Simulation summary

Task: estimate the PBEsol result for a (010)-oriented surface of Cd3Zn2SeTe4 (space group Imm2) (thickness t = 6.6 Å).
Answer: ionization potential 5.1 eV

Task: estimate the BEEF-vdW result for a neutral Ge-on-Si antisite (site 8 of 8) in Si2CGe (space group Cm) (48-atom cell).
Answer: D(E) averaged from about 0.4 eV below to about 0.4 eV above EF 0.161 states/eV per atom

Task: estimate the HISS result for a (11-20)-oriented surface of BaCeN2 (space group P63/mmc) (thickness t = 3.6 Å).
Answer: ionization potential 2.4 eV

Q: What does HSE06 give for the (100) surface of Pt7Sn3 (space group C2/m) (15.2 Å film)?
A: The D(E) averaged from about 0.2 eV below to about 0.2 eV above EF is 0.239 states/eV per atom.

Q: What does PBEsol give for Au2Ag7Ga2 (space group C2/m) (remark: without LO-TO splitting)?
A: The highest optical phonon frequency at Γ is 201 cm^-1.

Q: What does r2SCAN give for a neutral strontium-site vacancy in SrIrSi (space group P4/nmm) (24-atom host supercell, chemical potentials taken from the elemental phases)?
A: The formation energy E_f is 2.6 eV.

Q: What does PBEsol give for a (010)-oriented surface of ZrTi3N2 (space group Amm2) (thickness t = 3.5 Å)?
A: The specific surface energy is 2.4 J/m².

Q: What does LDA give for CaNiPN (space group P4/nmm) (remark: doubtful: it includes the strain energy of another functional's geometry)?
A: The E_f is -1.2 eV/atom.

Task: estimate the HSE06 result for neutral nitrogen in an interstitial position in Ag2Cu7 (space group C2/m) (supercell size: 27 atoms).
Answer: D(E) averaged from about 0.4 eV below to about 0.4 eV above EF 0.212 states/eV per atom

Task: estimate the r2SCAN+rVV10 result for WMoCrC3 (space group P3m1).
Answer: computed bandgap 0.0 eV

Task: estimate the r2SCAN+SOC result for the (110) surface of TiTaWAl (space group F-43m) (9.0 Å film).
Answer: specific surface energy 2.4 J/m²

Q: What does LDA give for wurtzite CuH (remark: doubtful: it includes the strain energy of another functional's geometry)?
A: The E_f is 0.0 eV/atom.
Experimentally, it has a formation enthalpy of 21 kJ/mol (298 K, standard heat of formation).

Q: What does PET-OMat-S (machine-learned potential) give for neutral antisite tellurium on the platinum sublattice (site 3 of 3) in TaPt3Se6Te2 (space group P3m1) (36-atom host supercell, chemical potentials taken from the elemental phases) (remark: doubtful: it includes the strain energy of another functional's geometry)?
A: The formation energy E_f is 1.8 eV.

Task: estimate the r2SCAN-L result for neutral antisite lanthanum on the magnesium sublattice in MgLa2Y (space group P4mm) (32-atom host supercell, chemical potentials taken from the elemental phases) (remark: doubtful: it includes the strain energy of another functional's geometry).
Answer: formation energy E_f 0.7 eV

Q: What does r2SCAN give for a neutral Sn vacancy in Mg4AlSn (space group P4/mmm) (24-atom cell)?
A: The mean radial displacement of the defect's first coordination shell (positive outward) is 0.041 angstrom and the largest host-atom relaxation distance is 0.046 angstrom.

Q: What does r2SCAN give for the (100) surface of AgZn2GaO4 (space group I-42m) (7.2 Å film)?
A: The ionization potential is 7.0 eV.